First-principles data

DFT-r2SCAN gives a Fᵢ center in rutile TiO₂ (P4₂/mnm) (remark: the guest may have taken a host atom's site) a nearest-neighbour distance dNN of F (neighbour: Ti), charge +1 of 2.10 Å.

r2SCAN-D4//ωB97X-D3(BJ) gives the gas-phase dissociative ionization e⁻ + MgMe2 → MgMe + CH3⁺ + 2 e⁻ (remark: not checked against measurements) a 0 K thermochemical threshold energy of 12.60 eV.

RPBE on rescaled r2SCAN geometries gives a freestanding [100]-oriented nanowire, 0.42 nm in diameter, of TiSi (Pnma) (6 atoms per unit cell, composition Ti₃Si₃) (remark: not checked against measurements; partly reconstructed from the ideal cut) an E − E_bulk per atom at 0 K of 1.842 eV atom⁻¹ and an effective surface energy γ_eff at 0 K (excess energy per nominal area) of 2.04 J/m2.

DFT-r2SCAN predicts that an O atom (bonded to 2 In and 2 Ga at 1.89 to 2.39 Å) in amorphous InGaZnO4 of low density (5.53 g/cm³) (defect-free, quenched sample 5) (remark: such values missed their lab check; a learned potential made the glass) has a ¹⁷O quadrupole coupling constant (C_Q) of 3.24 MHz and an electric field gradient asymmetry parameter of 0.28.

r2SCAN + T-matrix and Boltzmann transport predicts that V on Hf's site in monoclinic HfO2 (P21/c) (charge +1, no free-carrier scattering, 1e20 defects/cm³, averaged over directions) (remark: this method missed its lab check on dopants that give free carriers; the host's anharmonic force constants fit less well than usual) has a lattice thermal conductivity κL at 300 K in the mass-only approximation for defect scattering of 12.3 W/(m K).

optB88-vdW//PBE0-D3(BJ) predicts that the gas-phase reaction HfF3 → HfF2 + F (remark: not checked against measurements) has a ΔHr(T = 298 K) of 666.7 kJ/mol.

DFT-r2SCAN predicts that wurtzite Al0.75Sc0.25N with Ga on 16.7% of the cation sites ((0001) film at 0% biaxial strain, one quasi-random Al28Sc12Ga8N48 cell, uniform polarization reversal through the layered hexagonal structure) (remark: not checked against measurements) has a ΔEsw (switching barrier) of 339.0 meV per formula unit and a ΔE(reversed − initial), same dopant site occupancy of 4.7 meV per formula unit.

RPBE//rev-vdW-DF2 gives the elementary step CH₃C(CH₃)N* + * → CH₃C(CH₂)N* + H* on Mo₃Si(110) with Si termination (remark: not checked against measurements) an energy of reaction with all species adsorbed separately of 0.58 eV.

r2SCAN-D4//ωB97X-D3(BJ) gives the BF⁺ + H + 2e⁻ channel in electron ionization of gaseous BHF (remark: not checked against measurements) a 0 K thermochemical threshold energy of 13.06 eV.

RPBE gives the Σ21 (4-21)[11-2] symmetric tilt grain boundary in CsCl-type RuAl (remark: not checked against measurements) an ideal work of separation of 3.19 J/m2.

DFT-r2SCAN gives an Au_{Si} center in α-quartz SiO₂ (charge -1, atom: Au with 4 O at 1.94 to 1.96 Å, part of the defect) a ground-state Bader charge of Au of 1.26 e.

rev-vdW-DF2//r2SCAN+rVV10 gives InCp adsorbed on hydroxylated bixbyite In2O3(111), with 3.4 bridging OH per nm² (molecular adsorption, coverage 0.56 nm⁻²) (remark: not checked against measurements) an energy of adsorption, negative when adsorption is favorable of -0.79 eV.

DD-r2SCAN + one-dimensional multiphonon theory with HSE06 coupling gives an Au_{Si} center in diamond cubic Si (M_tot = 1 μ_B at q = 0, M_tot = 0 μ_B at q = -1) (remark: the spin is unsure; the carrier changes its orbital on the way; from an extrapolated curve; other routes probably dominate; such values missed their lab check badly, and real capture can be far faster) a hole trapping cross-section at 300 K, direct multiphonon mechanism, trap charge -1 before capture of 2.6e-19 cm².

LC-ωPBE-D3(BJ)/SMD//B3LYP-D4 predicts that the conversion of NH₂OH and Si(OH)₂(OSiH₃)₂ to Si(OH)₂(ONH₂)(OSiH₃) and SiH₃(OH) in an aqueous medium (1 mol dm⁻³ in pure water, undissociated forms, no explicit solvent) (remark: checked against only a few measurements) has a free energy of reaction ΔGr (T = 25 °C) of 23.4 kJ/mol.

RPBE on rescaled r2SCAN geometries predicts that an unsupported (0001) film with a thickness of 0.21 nm, made of VSi₂ (P6₂22) (1 atom thick, at 300 K, current in the [101̄0] direction) (remark: not checked against measurements) has a ballistic Landauer conductance per unit width at μ − EF = -0.2 eV of 4.78 G₀/nm, a ballistic Landauer conductance per unit width at μ − EF = -0.1 eV of 3.76 G₀/nm, a ballistic Landauer conductance per unit width at μ − EF = +0.1 eV of 3.17 G₀/nm and a ballistic Landauer conductance per unit width at μ − EF = +0.2 eV of 3.30 G₀/nm.

r2SCAN+rVV10 predicts that a Si dangling bond (backed by two Si and one Ge) near the interface of HfO2/SiO2 on Si0.75Ge0.25(001) strained to Si (0.4 Å into the Si0.75Ge0.25 from interface 1, the upper (001) face of Si0.75Ge0.25 against SiO2, total charge 0, reaction: among the atoms of Si• + HF, a step that breaks Ge-Si, Hf-F and O-H and forms Si-F and Si-H) (remark: one path at one site in one model; a more direct path may be much lower; not checked against measurements) has a relative energy of the transition state (zero: separated neutral dangling bond and HF gas molecule) of 0.82 eV.